[r²SCAN+D3(BJ)] Ba4Bi2O (space group P21/m), neutral Ba vacancy (site 2 of 3), 28-atom cell, from the pure elements (remark: doubtful: the cell, or its vacuum, may be too small for this result): E_form = 3.72 eV
[PET-OMat-S (machine-learned potential)] Zn3Cd2S3Se2 (space group Cm, monoclinic), neutral V_{S} (next to 1 Cd and 3 Zn), 30-atom simulation cell, with respect to the elemental phases: E_form = 2.92 eV
[HSE] ZnSrB2O5 (space group C2, monoclinic), neutral V_{B}, 27-atom simulation cell, with respect to the elemental phases (remark: doubtful: it includes the strain energy of another functional's geometry): E_form = 8.70 eV
[PET-MAD-S 1.6 (machine-learned potential)] ordered Sn0.125Ge0.875 (space group Pm, monoclinic), neutral V_{Ge} (site 11 of 14), 32-atom supercell, Ge-rich conditions: E_form = 1.89 eV
[optB88-vdW] Al2CuCr (space group P4/mmm, tetragonal), neutral Al_{Cr}, 32-atom simulation cell, with respect to the elemental phases (remark: doubtful: it includes the strain energy of another functional's geometry): E_form = 0.94 eV
[GGA-PBEsol] ZnSc3O (space group P6_3/m, hexagonal), neutral N_{i}, 30-atom simulation cell, with respect to the elemental phases: E_form = -2.56 eV
[GGA-PBEsol] Al7P2As5 (space group Imm2, orthorhombic), neutral P_{As} (site 1 of 3), 28-atom simulation cell, with respect to the elemental phases: E_form = -0.27 eV
[HSE] Zr4CN3 (space group P-1, triclinic), neutral C_{N} (site 3 of 3), 32-atom simulation cell, with respect to the elemental phases (remark: doubtful: it includes the strain energy of another functional's geometry): E_form = 1.29 eV
[TM] SnNb14Ta (space group P4/mmm, tetragonal), neutral Ta_{Nb} (site 2 of 5), 32-atom simulation cell, with respect to the elemental phases (remark: doubtful: it includes the strain energy of another functional's geometry): E_form = 0.07 eV
[HSE] RbK2Cu3As2 (space group R-3m), neutral As vacancy, 32-atom cell, from the pure elements (remark: doubtful: it includes the strain energy of another functional's geometry): E_form = 3.54 eV
[SevenNet-0 (machine-learned potential)] CuAuSi (space group F-43m, cubic), neutral O_{i}, 24-atom simulation cell, with respect to the elemental phases: E_form = -0.75 eV
[GGA-PBEsol] Ru6NbTa2Ti3 (space group P4mm, tetragonal), neutral Ru_{Ti} (site 3 of 3), 24-atom simulation cell, with respect to the elemental phases: E_form = 2.42 eV